First-principles data

DFT (r2SCAN) predicts that a neutral palladium-on-zinc antisite in Pd$_2$AuZn intermetallic in P4/mmm, no. 123 (32-atom supercell, elemental reference states) has a formation enthalpy of 1.33 eV.
r2SCAN+rVV10 gives a neutral Fe vacancy in Sc2FeAu in P4/mmm (32-atom cell, from the pure elements) a formation enthalpy of 0.35 eV.
rVV10 gives a neutral molybdenum monovacancy (site 3 of 3) in tungsten molybdenum nitride WMo$_3$N$_2$ in P$\bar{4}$m2, no. 115 (24-atom supercell, elemental reference states) (remark: doubtful: it includes the strain energy of another functional's geometry) a formation enthalpy of 0.54 eV.
hybrid DFT (HSE06) gives neutral hydrogen at an interstitial site in Pd$_3$SbO$_8$ in R$\bar{3}$m, no. 166 (24-atom supercell, elemental reference states) (remark: doubtful: it includes the strain energy of another functional's geometry) a formation enthalpy of -1.90 eV.